* Cs4IrO4 (space group C2/m), (010) surface, 10.0 Å film: r2SCAN meta-GGA conduction band minimum below the vacuum level 2.41 eV